Simulation summary

N2TaV (space group P-3m1, No. 164) was studied in DFT (PBEsol), where its density of states within about 0.4 eV of the Fermi level equals 0.431 states/eV per atom.
Al4As3Ga2N3 (space group Cm, No. 8) (+1% uniaxial deformation along [010]) was studied in r2SCAN meta-GGA, where its density of states within about 0.4 eV of the Fermi level equals 0.067 states/eV per atom, its energy relative to the unstrained cell equals 0.597 meV/atom and its uniaxial stress, positive in tension equals 1.278 GPa.
Within HISS, Al2B2Mn3 (space group Cmmm, No. 65) (collinear AFM, moments changing sign from one (001) plane to the next) is found to have a density of states within about 0.4 eV of the Fermi level of 0.190 states/eV per atom and a largest spin moment on one atom of 3.324 μB.
ordered Ta1.25Nb0.75MnIn (space group I4mm, No. 107) was studied in vdW-DF2, where its density of states within about 0.4 eV of the Fermi level equals 0.808 states/eV per atom.